Q: What does HISS give for a single N₂ molecule in an interstitial position in amorphous InGaZnO₄ (at a void-edge site hosting molecular N₂ at q = 0, neither N coordinated to a metal, EF = EC, N₂ gas reference) (remark: a learned potential made the glass; not checked against measurements; without dispersion; one site in one model)?
A: The energy of formation for charge state 0 is 0.19 eV.

Task: estimate the r2SCAN+rVV10//rev-vdW-DF2 result for adsorbed CH₃C(CH₂)(CH₃)NH₂ on Ru(0001) (remark: the same calculation in rev-vdW-DF2 missed its lab check).
Answer: formation energy relative to CH₄(g), NH₃(g) and H₂(g) 1.59 eV